Calculations on TiCl3 adsorbed on Ti5Si3(0001) exposing both Si and Ti atoms with rev-vdW-DF2 (remark: the program warned about an electronic state) yield a shortest bond from adsorbate Ti to surface Ti of 2.63 Å, a shortest bond from adsorbate Ti to surface Si of 2.79 Å, a shortest bond from adsorbate Cl to surface Ti of 2.44 Å and a Ti-Cl bond length within the adsorbate of 2.43 Å.